compound  symmetry  case  experiment  functional  remark  result
Hf$_2$GeSi$_3$  C2  -  -  MS2  -  electronic DOS in a window of about ±0.2 eV centered on the Fermi energy 0.295 states/eV per atom
PtPbSeTe  P4/mmm  -  -  r2SCAN  -  electronic DOS in a window of about ±0.2 eV centered on the Fermi energy 0.416 states/eV per atom; average v$_F$ 9.559 10⁵ m/s
face-centered cubic Ru  -  -  Ru (P63/mmc): Young's modulus = 411.88 GPa; Ru (hcp, P63/mmc): shear modulus = 173 GPa  BLYP  -  electronic DOS in a window of about ±0.2 eV centered on the Fermi energy 1.204 states/eV per atom; average v$_F$ 6.392 10⁵ m/s; arithmetic mean of the Voigt and Reuss shear moduli 164.4 GPa; E$_{Hill}$ 408.9 GPa; elastic stiffness constant C$_{11}$ 416.3 GPa; elastic stiffness constant C$_{12}$ 190.1 GPa
PdNi3  P4/mmm  -  -  PBEsol  -  electronic DOS in a window of about ±0.2 eV centered on the Fermi energy 1.574 states/eV per atom; average v$_F$ 2.427 10⁵ m/s; spin polarization near the Fermi level -75.11 %; largest atomic spin magnetic moment 0.754 μB; direction-averaged Drude plasma frequency 6.328 eV; ab-plane unscreened plasma frequency 6.545 eV
YCd3  Fm-3m  at 3 GPa  -  LAK  -  electronic DOS in a window of about ±0.2 eV centered on the Fermi energy 0.284 states/eV per atom; average v$_F$ 9.284 10⁵ m/s
WZrS4  -  sheet  -  LDA  -  electronic DOS in a window of about ±0.2 eV centered on the Fermi energy 0.611 states/eV per atom
Hf$_3$TaSe$_8$  -  freestanding sheet  -  r2SCAN  -  electronic DOS in a window of about ±0.2 eV centered on the Fermi energy 0.370 states/eV per atom
ZrNbN$_2$  P4/mmm  (001)-plane biaxial strain: +3.6%, cell clamped out of plane  -  r2SCAN  -  electronic DOS in a window of about ±0.2 eV centered on the Fermi energy 0.491 states/eV per atom; energy relative to the unstrained structure 58.05 meV/atom; mean in-plane normal stress in the tension-positive convention 20.61 GPa
Cu  Fd$\bar{3}$m  -  -  PBEsol  -  electronic DOS in a window of about ±0.2 eV centered on the Fermi energy 0.314 states/eV per atom
BiVS$_4$  P$\bar{6}$m2  -  -  PBE+D3(BJ)  -  electronic DOS in a window of about ±0.2 eV centered on the Fermi energy 0.689 states/eV per atom; spin polarization near the Fermi level -20.61 %; largest atomic spin magnetic moment 0.796 μB
1T-TiTe2  P-3m1  -  -  PBE+D3(BJ)  -  electronic DOS in a window of about ±0.2 eV centered on the Fermi energy 0.470 states/eV per atom; average v$_F$ 4.610 10⁵ m/s; direction-averaged Drude plasma frequency 3.506 eV; ab-plane unscreened plasma frequency 3.965 eV; c-axis Drude plasma frequency 2.329 eV; directionally averaged resistivity–mean free path product 20.42 10⁻¹⁶ Ω m²
Ti$_2$ScAlO$_6$  P4/mmm  -  -  PBEsol  -  electronic DOS in a window of about ±0.2 eV centered on the Fermi energy 0.701 states/eV per atom; spin polarization near the Fermi level 99.99 %; largest atomic spin magnetic moment 0.962 μB
hexagonal MnTe  -  -  -  PBEsol  doubtful  electronic DOS in a window of about ±0.2 eV centered on the Fermi energy 0.161 states/eV per atom
2H-NbSe$_2$  -  -  -  PBE+D3(BJ)  -  electronic DOS in a window of about ±0.2 eV centered on the Fermi energy 0.858 states/eV per atom
rock salt TiC  Fm$\bar{3}$m  under 8 GPa pressure  -  MS2  -  electronic DOS in a window of about ±0.2 eV centered on the Fermi energy 0.130 states/eV per atom
alpha-MoSi2  I4/mmm  +2% biaxial strain in the (110) plane  -  r2SCAN  -  electronic DOS in a window of about ±0.2 eV centered on the Fermi energy 0.077 states/eV per atom
ZrPtSi$_2$  Pmc2$_1$  -  -  PBEsol  -  electronic DOS in a window of about ±0.2 eV centered on the Fermi energy 0.497 states/eV per atom
TaNb$_2$C$_3$  Cm  in the TaNb$_2$N$_3$ lattice  -  PBEsol  -  electronic DOS in a window of about ±0.2 eV centered on the Fermi energy 0.723 states/eV per atom
Ba2Bi2Te5  P-3m1  on the lattice of Pb2Bi2Te5  -  rVV10  -  electronic DOS in a window of about ±0.2 eV centered on the Fermi energy 1.162 states/eV per atom
Si2CGe  P3m1  +3% biaxial strain in the (0001) plane  -  PW91  -  electronic DOS in a window of about ±0.2 eV centered on the Fermi energy 0.098 states/eV per atom
HfMoSe3Te  P3m1  +1% equibiaxial strain in (0001)  -  rev-vdW-DF2  -  electronic DOS in a window of about ±0.2 eV centered on the Fermi energy 0.352 states/eV per atom; energy relative to the unstrained structure 1.213 meV/atom; mean in-plane normal stress in the tension-positive convention 1.238 GPa
yuanjiangite (AuSn)  -  [1$\bar{1}$00] axis strained by +2%, remaining dimensions unchanged  -  PBEsol  -  electronic DOS in a window of about ±0.2 eV centered on the Fermi energy 0.324 states/eV per atom; average v$_F$ 11.24 10⁵ m/s; energy relative to the unstrained structure 2.996 meV/atom; σ$_{uniaxial}$ (tensile > 0) 2.003 GPa
Cu$_2$PbP$_2$Cl$_2$  Fmm2  -  -  TPSS  -  electronic DOS in a window of about ±0.2 eV centered on the Fermi energy 0.329 states/eV per atom
CaAl$_2$C$_2$  P2/m  -  -  PBE  -  electronic DOS in a window of about ±0.2 eV centered on the Fermi energy 0.274 states/eV per atom